Th2Zn (I4/mcm) was studied in r2SCAN meta-GGA, where its shear elastic modulus equals 32 GPa and its Young's modulus (Y) equals 82 GPa. Within r2SCAN+U, LiNi2F6 (C2) is found to have a magnetic moment per atom of 0.0 μB per atom. K4PdPtTe4 (Pmmm) was studied in r2SCAN meta-GGA, where its average volume per atom equals 33 Å3/atom. Fe2HF7 (I41md) was studied in r2SCAN+U, where its volumetric mass density equals 2.94 g/cm3 and its energy relative to competing phases equals 49 meV/atom. Pb2CuNbO5 (Cmm2) was studied in r2SCAN meta-GGA, where its magnetic moment per atom equals 0.0 μB per atom. KNiBr3 (P63/mmc) was studied in r2SCAN+rVV10, where its largest local moment equals 1.52 Bohr magnetons, its saturation magnetisation μ_0M_s equals 0.00 T and its energy change from FM to the most stable non-FM ordering equals -18 meV per magnetic atom. Within HSE06 hybrid DFT, K3Mn2O8 (R-3m) is found to have a calculated smallest direct gap of 0.33 eV. cubic perovskite CsTaO3 was studied in r2SCAN+rVV10, where its formation energy from the elements equals -2.7 eV per atom. CsAg (Pm-3m) was studied in r2SCAN meta-GGA, where its volumetric mass density equals 4.58 g/cm3, its energy relative to competing phases equals 106 meV/atom, its E_coh per atom equals 1.67 eV per atom and its electronic DOS g(EF) equals 0.025 per eV per atom. RbTaF6 (Fm-3m) was studied in GGA-PBE, where its formation energy from the elements equals -3.3 eV per atom. KNaMg2F6 (Fm-3m) was studied in diffusion Monte Carlo on cohesion (with LDA's fixed nodes, against r2SCAN), where its ΔE_coh (DMC − DFT) equals -0.02 eV per atom. Within r2SCAN+U+rVV10, K3NaFeCl6 (C2/m) is found to have a formation energy from the elements of -1.8 eV per atom.